Calculated properties

- YInS$_{2}$ (R-3m): r²SCAN+rVV10 ρ 4.39 g/cm3, formation energy ΔE$_{cp}$ relative to the most competing phases 65 meV/atom, cohesive energy per atom 4.91 eV atom⁻¹
- Rb$_{2}$UHfO$_{6}$ (P4/mmm): DFT-r2SCAN theoretical energy gap 1.9 eV
- LaYO2Te (Cmcm): DFT-r2SCAN largest principal effective mass of holes 2.80 mₑ, energy separation to the next band at the valence band maximum 0.89 eV, minimum CB to CB+1 separation ΔE$_{min}$ around the CBM 0.23 eV, minimum splitting between the top two valence bands near the VBM 0.00 eV, energy of the lowest opposite-spin conduction state above the conduction band minimum 0.00 eV, energy separation between the VBM and the opposite-spin valence band edge 0.00 eV
- SrPd$_{2}$Sb$_{2}$ (P4/nmm): DFT-r2SCAN integrated solar absorptance A$_{sol}$ of an optically flat surface 39 %, Q$_{LSP}$ (−ε′/ε″) at 633 nm 0.87, reflectance (633 nm) 62 %, T$_{vis}$ (daylight, 10 nm thick film) 57 %
- Rb$_{2}$NaAs (Cmcm), element: Na: PBEsol, harmonic lowest ω$_{opt}$(Γ) (PBEsol, negative if imaginary) 48 1/cm, highest zone-centre vibrational frequency in PBEsol neglecting LO–TO splitting 250 1/cm, lowest cell-doubling zone-boundary phonon frequency from PBEsol (imaginary frequencies given as negative) 27 1/cm, largest imaginary phonon frequency from PBEsol (shown as negative, 0 if none) 0 1/cm, upper edge of the PBEsol phonon spectrum 252 1/cm, average phonon frequency (PBEsol) 86 1/cm
- Ba2WO5 (P4mm): DFT-r2SCAN ρ 6.27 g/cm3, formation energy ΔE$_{cp}$ relative to the most competing phases 95 meV/atom, cohesive energy per atom 6.14 eV atom⁻¹
- Ca2MnZnSb2F2 (P-4m2): DFT-r2SCAN enthalpy of formation -2.0 eV atom⁻¹
- CdGeN$_{2}$ (I-42d): the Wannier-Mott model (on r²SCAN's masses and permittivity) excitonic binding energy E$_{B}$ from the Mott–Wannier model 0.034 eV, exciton radius in the hydrogenic Wannier-Mott model 33.4 Å
- CsHfF$_{5}$ (P4/mmm): DFT-HSE06 theoretical E$_{g}$^dir 8.71 eV
- LiScS$_{2}$ (R-3m): r²SCAN+rVV10 (remark: without LO-TO splitting) highest-frequency Γ mode without LO–TO splitting 375 1/cm
- NaGa2Al2 (P-3m1): DFT-r2SCAN enthalpy of formation 0.1 eV atom⁻¹
- LiI (Fm-3m): DFT-HSE06 theoretical energy gap 5.3 eV; vs measured: band gap 6.0 eV
- FeNi2P2 (P-4m2): DFT-r2SCAN V/N 12 A^3/atom
- Cs$_{2}$LiGaF$_{6}$ (P-3m1): DFT-r2SCAN theoretical energy gap 7.5 eV
- ZnGeTeO$_{6}$ (P312): DFT-PBE hole density-of-states effective mass 12.354 mₑ, energy separation to the next band at the valence band maximum 0.45 eV
- Ni3CdZn2 (P4/mmm): DFT-r2SCAN DOS(E$_{F}$) 0.31 per eV per atom